Crystal  Space group  Case  Method  Remark  Electron effective mass [m_0]
In2ScB2N5  R3m  -  MS0  -  0.26
CdTaNO2  P4mm  -  r²SCAN  -  0.33
Cs$_{2}$ScCl$_{5}$  No. 123  -  MS0  doubtful  2.79
cinnabar-type HgO  -  (10-10) biaxial strain, ε = +0.75%  rev-vdW-DF2  doubtful: the differences between the cells may be largely numerical noise or rounding  1.72
Cs$_{2}$CrF$_{4}$  No. 139  -  PBEsol  not the ground state; doubtful  2.50
CsPH  No. 1  -  r²SCAN  -  0.55
C$_{6}$H$_{6}$IP  No. 11  -  LDA  -  1.37
KLi$_{2}$LaBi$_{2}$  No. 164  -  r²SCAN  -  0.74